Computed values

According to HSE06, La2Co2GeSi in P4mm (remark: doubtful: it relaxed to a cell whose proportions differ from the given one's by over 8%) has a volume of 22 Å³/atom.